DFT results

Within DFT (PBE), the (100) surface of TiCuAl2 (space group Pmn21) (8.2 Å film) is found to have a density of states within about 0.2 eV of the Fermi level of 0.728 states/eV per atom. A neutral Al vacancy (site 3 of 6) in Al3N2P (space group P3m1) (36-atom cell, from the pure elements) was studied in DFT-LDA (remark: doubtful: it includes the strain energy of another functional's geometry), where its formation energy equals 5.13 eV. Within DFT (PBE), As substituting for Si in tetragonal WSi2 (space group I4/mmm) (5.56% As) is found to have a density of states within about 0.4 eV of the Fermi level of 0.174 states/eV per atom. A (110) slab of cubic mercury telluride (space group F$\bar{4}$3m) (4.7 Å film) was studied in PET-OMat-S+D3(BJ) (machine-learned potential), where its surface energy equals 0.23 J/m². Within DFT-LDA, Y$_4$S$_3$O$_3$ (space group Pnc2) (remark: doubtful: it includes the strain energy of another functional's geometry) is found to have a formation energy of -2.91 eV per atom. Within PET-OMAD-S (machine-learned potential), HgCdMg$_3$SSe$_4$ (space group Pm) is found to have a volume of 26.3 Å³ per atom. Within SCAN, Bi on the vanadium site (Bi$_\text{V}$) in VHfTe$_4$ (space group P2/m) (1 in 4) is found to have a density of states within about 0.4 eV of the Fermi level of 0.455 states/eV per atom, a spin polarisation near the Fermi level of 45.84 %, a net spin moment of the cell of 3.458 μB and a largest spin moment on one atom of 1.798 μB. Within r2SCAN meta-GGA, In$_2$Ni$_4$Zr$_2$CdMg (space group Amm2) is found to have a volume of 16.9 Å³ per atom.